Computed values

We ran r2SCAN+rVV10 on one Sc atom on free-standing monolayer 1T-TiS2 with one S vacancy in the upper face (remark: not checked against measurements; a trap on the path costs more to leave) and found that its ΔE‡ for downward passage through the sheet, relative to the landing site on the upper face is 1.44 eV and its penetration barrier from below, relative to the landing site is 1.85 eV.
When one Zr atom on free-standing monolayer 1H-WS2 with two neighbouring empty S columns is calculated with rev-vdW-DF2 on r2SCAN+rVV10 geometries (remark: not checked against measurements; a trap on the path costs more to leave; leaving the opening costs more), the ΔE‡ for passage through the sheet, relative to the landing site is 3.44 eV.
When single Ca atom on free-standing monolayer 1H-WS<sub>2</sub> with one S of the top layer substituted by O is calculated with RPBE on r2SCAN+rVV10 geometries (remark: not checked against measurements; assumes that the spin changes freely), the ΔE‡ for downward passage through the sheet, relative to the landing site on the upper face is 7.45 eV and the penetration barrier from below, relative to the landing site is 6.83 eV.
When Mg adatom on freestanding 1T-PtSe<sub>2</sub> (monolayer) with an isolated Pt vacancy is calculated with r2SCAN+rVV10 (remark: not checked against measurements; may not be converged; a trap on the path costs more to leave; from below, a trap on the path costs more to leave; leaving the opening costs more), the penetration barrier from below, relative to the landing site is 1.36 eV.
When one Nb atom on free-standing monolayer 1T-HfS2 with one S vacancy in the upper face is calculated with r2SCAN+rVV10 (remark: not checked against measurements), the ΔE‡ for downward passage through the sheet, relative to the landing site on the upper face is 2.39 eV and the penetration barrier from below, relative to the landing site is 2.76 eV.
We ran r2SCAN+rVV10 on one Cr atom on free-standing monolayer 1H-MoS2 with one S vacancy in the upper face, at 6% biaxial tension (remark: not checked against measurements; from below, a trap on the path costs more to leave) and found that its ΔE‡ for downward passage through the sheet, relative to the landing site on the upper face is 0.91 eV and its penetration barrier from below, relative to the landing site is 0.45 eV.
We ran rev-vdW-DF2 on r2SCAN+rVV10 geometries on one Y atom on free-standing monolayer 1H-MoTe2 with one Mo vacancy (remark: not checked against measurements; a trap on the path costs more to leave; leaving the opening costs more) and found that its ΔE‡ for passage through the sheet, relative to the landing site is 0.55 eV.
We ran r2SCAN+rVV10 on a single O atom on free-standing graphene with a six-atom, one-ring hole whose 6 edge atoms are each terminated by one F (remark: r2SCAN+rVV10 missed the one such barrier measured; only between two bound sites, not for getting free) and found that its activation barrier for migration from the landing site through the 2D layer is 1.16 eV.